First-principles data

formula & space group & case & theory & result \\
\hline
ZnGeAsP & I212121 & - & DFT-PBEsol & cell volume per atom 21 Å3/atom \\
MoSSe & No. 164 & freestanding sheet, 3-layer-thick film & PET-OMat-S+D3(BJ) (machine-learned potential) & cleavage energy Ecl 0.5 J/m^2 \\